Computed values

1. ClINiO8 [R3, no. 146], 2D slab, 1-layer-thick film: r²SCAN+rVV10 average nearest-neighbour interatomic distance 1.644 Å, geometric thickness (center to center of the outermost atoms) 6.745 Å, a-axis length 4.894 Å
2. Ge2S3Se [R-3m, no. 166]: LDA ν_VRH 0.286, longitudinal wave velocity of the polycrystalline aggregate 4.559 km s⁻¹, shear sound speed (polycrystalline) 2.498 km s⁻¹, Debye temperature ΘD from the average sound velocity 309.0 K